We ran r2SCAN+rVV10 with HSE06 band edges on La incorporated on the Bi sublattice in α-Bi2Se3 (remark: this method missed its lab check) and found that its only stable charge state is 0.00 e. When Y on Al's site in Ga3AlP4 (P-43m) (an ordered alloy) is calculated with DD-RSH-CAM, the only stable charge state is 0.00 e. When Sc on Al's site in InAlP2 (P-4m2) is calculated with HSE06, the only stable charge state is 0.00 e. We ran DD-RSH-CAM on Y on Al's site in InAl3P4 (P-43m) (an ordered alloy) and found that its only stable charge state is 0.00 e.